## Sr2CoPd3Zn4 in P-4m2
DFT-LDA results
DOS near EF (about ±0.2 eV): 0.528 states/eV per atom
spin polarisation near the Fermi level: -23.95 %
maximum local spin moment: 0.387 Bohr magnetons

## RhAl2 in Fm-3m
rMS-RPBEl results
DOS near EF (about ±0.2 eV): 0.472 states/eV per atom
average Fermi velocity: 8.114 10⁵ m/s

## BaRh3Sn2 in P6/mmm, -3% biaxial strain in the (11-20) plane
DFT-LDA results
remark: doubtful
DOS near EF (about ±0.2 eV): 0.323 states/eV per atom

## SnTiTe4 in P2/m
r2SCAN+rVV10 results
DOS near EF (about ±0.2 eV): 0.387 states/eV per atom

## EuNiSnGe2 in I4mm
PBEsol+SOC results
DOS near EF (about ±0.2 eV): 0.783 states/eV per atom
maximum local spin moment: 6.482 Bohr magnetons
maximum absolute site-resolved orbital moment m_orb: 0.313 Bohr magnetons

## ordered SnS0.5Se0.5 in R3m, fixed Ge2SSe cell
optPBE-vdW results
DOS near EF (about ±0.2 eV): 0.214 states/eV per atom
average Fermi velocity: 4.792 10⁵ m/s

## AuAg in I41/amd, started as Fddd
BEEF-vdW results
DOS near EF (about ±0.2 eV): 0.267 states/eV per atom
average Fermi velocity: 12.03 10⁵ m/s
G_Hill: 24.62 GPa
E_Hill: 68.00 GPa
single-crystal elastic constant C11: 114.4 GPa
single-crystal elastic constant C12: 82.43 GPa

## AlGa4NAs4 in R3m
DFT (PBEsol) results
DOS near EF (about ±0.2 eV): 0.043 states/eV per atom

## ZrNi2Si2 in I4/mmm, ε_biax = +2% in the (001) plane, all other strains zero
rVV10 results
DOS near EF (about ±0.2 eV): 0.563 states/eV per atom

## CuAl6 in C2/m, at 5 GPa
HSE06 hybrid DFT results
DOS near EF (about ±0.2 eV): 0.261 states/eV per atom

## HfWSe4 in P2/m, under biaxial strain of +1.5% in the (001) plane
r2SCAN+rVV10 results
DOS near EF (about ±0.2 eV): 0.555 states/eV per atom
strain energy per atom: 4.674 meV/atom
average in-plane stress (tensile positive): 2.131 GPa

## Au3Cu2 in P-3m1, uniaxially strained by +3.6% along [11-20], zero transverse strain
BEEF-vdW results
DOS near EF (about ±0.2 eV): 0.334 states/eV per atom
uniaxial stress (+ tensile, − compressive): 4.081 GPa